Simulation summary

r2SCAN+rVV10 predicts that CrPSeS3 (C2/m, #12) has a ∂Eg/∂p of -16.2 meV/GPa, a calculated bandgap volume deformation potential αV of 0.40 eV, a calculated volume deformation potential of the minimum direct band gap of 0.35 eV, a fractional change in magnetic moment per fractional change in volume of 0.13 and a bulk modulus of 24.4 GPa.